Computed values

compound & space group & method & remark & enthalpy of mixing ΔH_mix from the R3m end members Sn₂Ge₂SeTe₃ and Sn₂Pb₂SeTe₃ [meV per atom] \\
\hline
Sn₂PbGeSeTe₃ & Pm & HSE06 hybrid DFT & doubtful: it includes the strain energy of another functional's geometry & -1.038 \\